Compound & Symmetry & Case & Method & Remark & Harmonic wavenumber [cm-1] \\
\hline
monoclinic HfO2 & P21/c & Ta on Hf's site next to interstitial H, charge 0, C1 symmetry, local vibrational mode: the highest of 3, mainly a stretch of Ta-H & HSE06 at r2SCAN's lattice & - & 1953 \\
(2×1)-reconstructed Si(100) surface with each dimer atom capped by a single H & - & band of the symmetric C-H stretch of CH2 bonded to two C (mixed with the symmetric C-H stretch of CH2 bonded to C and Si; one mode per cell) at the reacting site after the step Si-H* + Si(nPr)(OMe)3 → Si-Si(nPr)(OMe)2* + MeOH, computational cell 1.2 nm² in area & DFT (PBEsol) & the product may have lower forms & 2899 \\
hydroxylated α-cristobalite SiO$_2$(101) (single silanols, 4.9 OH/nm²) & - & band of the Si-O stretch of O bonded to Hf and Si (mixed with the Hf-O stretch of O bonded to Hf and Si; one mode per cell) at the reacting site after the step O-H* + HfBr4 → O-HfBr3* + HBr, computational cell 1.6 nm² in area & rev-vdW-DF2 & such values missed their lab check in r2SCAN+rVV10; the product may have lower forms & 993 \\